Calculated properties

1. titanium monosilicide [Pnma, #62], freestanding 1.06-nm-diameter nanowire oriented along the [001] direction, 30-atom Ti15Si15 repeat unit: PBEsol on rescaled r2SCAN geometries maximum atomic magnetic moment 0.40 μB, minimum local magnetic moment (negative if antiparallel to the largest) -0.01 μB, sum of local magnetic moments per 30-atom cell 1.16 μB
2. HfSi2 [Cmcm], free-standing 0.47 nm diameter [100] nanowire, 4 atoms per repeat, as HfSi3: r2SCAN (remark: magnetic here, unlike the bulk, perhaps spuriously) maximum atomic magnetic moment 0.41 μB, minimum local magnetic moment (negative if antiparallel to the largest) 0.03 μB, sum of local magnetic moments per 4-atom cell 0.50 μB
3. ditantalum nitride [P-3m1, #164], freestanding 0.65-nm-diameter nanowire oriented along the [0001] direction, 12-atom Ta8N4 repeat unit: r2SCAN (remark: magnetic here, unlike the bulk, perhaps spuriously; another spin state competes) maximum atomic magnetic moment 0.21 μB, minimum local magnetic moment (negative if antiparallel to the largest) 0.00 μB, sum of local magnetic moments per 12-atom cell 0.88 μB
4. Mo3Al [Pm-3n, #223], freestanding 0.74-nm-diameter nanowire oriented along the [111] direction, 24-atom Al6Mo18 repeat unit: PBEsol on rescaled r2SCAN geometries (remark: functionals differ widely on its moments) maximum atomic magnetic moment 0.00 μB
5. rhodium [Fm-3m, #225], cleavage along a (111) plane doped with S at Rh sites, Γ_S = 4.0 nm⁻² (1 per 4 primitive 2D cells), cell charge q = 0, cleaved between atomic planes spaced by 2.19 Å: r2SCAN (remark: r2SCAN probably overstates the clean faces' magnetism) max. atomic magnetic moment (rigid opening displacement δ = 2.2 Å) 0.45 μB, largest local moment μ_max in the unrelaxed, widely separated halves 0.46 μB
6. Os2Al3 [I4/mmm, #139], freestanding 1.5-nm-diameter nanowire oriented along the [100] direction, 40-atom Al24Os16 repeat unit: RPBE on rescaled r2SCAN geometries (remark: functionals differ widely on its moments; its moments gain little, and may vanish with more k-points) maximum atomic magnetic moment 0.12 μB, minimum local magnetic moment (negative if antiparallel to the largest) -0.08 μB, sum of local magnetic moments per 40-atom cell 0.07 μB
7. zirconium nitride [Fm-3m, #225], freestanding 1.07-nm-diameter nanowire oriented along the [110] direction, 24-atom Zr12N12 repeat unit: r2SCAN (remark: magnetic here, unlike the bulk, perhaps spuriously) maximum atomic magnetic moment 0.49 μB, minimum local magnetic moment (negative if antiparallel to the largest) -0.46 μB, sum of local magnetic moments per 24-atom cell 0.15 μB
8. tantalum nitride [Fm-3m, #225], unsupported (100) film with a thickness of 0.22 nm, made, 1 monolayer: PBEsol on rescaled r2SCAN geometries maximum atomic magnetic moment 0.54 μB, minimum local magnetic moment (negative if antiparallel to the largest) -0.04 μB, sum of local magnetic moments per 2-atom cell 0.50 μB
9. titanium aluminide [P4/mmm, #123], freestanding 0.56-nm-diameter nanowire oriented along the [100] direction, Al3Ti3 repeat unit of 6 atoms, indices of the 4-atom cell: RPBE on rescaled r2SCAN geometries (remark: functionals differ widely on its moments) maximum atomic magnetic moment 0.87 μB, minimum local magnetic moment (negative if antiparallel to the largest) -0.04 μB, sum of local magnetic moments per 6-atom cell 1.94 μB